Within hybrid DFT (HSE06), the (11-20) surface of Pb2SnSTe2 (P3m1) (8.8 Å film) is found to have an electron affinity of 3.4 eV.
the RbCaCl3(100) surface (I4/mcm) (14.7 Å thick) was studied in DFT (PBEsol), where its electron affinity equals 2.1 eV.
Within r²SCAN+D4, the ordered K0.4Li0.6Br(010) surface (C2/m) (4.2 Å thick) is found to have an electron affinity of 1.6 eV.
the KNOF2(100) surface (Pnma) (3.4 Å thick) was studied in DFT (r2SCAN), where its electron affinity equals 2.6 eV.